Computed values

Compound  Symmetry  Case  Theory  Result
Ca2MgO3  Immm  holes  HSE06+SOC  maximum power factor per unit relaxation time (PF/τ) for Seebeck magnitudes ≥ 100 μV/K at 300 K 13 ×10¹⁰ W/(m K² s)
Th2O(PO4)2  Cmce  holes  HSE06+SOC  peak thermoelectric power factor per relaxation time at 300 K 5.0 ×10¹⁰ W/(m K² s); peak thermoelectric power factor per relaxation time at 600 K 9.0 ×10¹⁰ W/(m K² s); peak thermoelectric power factor per relaxation time at 900 K 11 ×10¹⁰ W/(m K² s)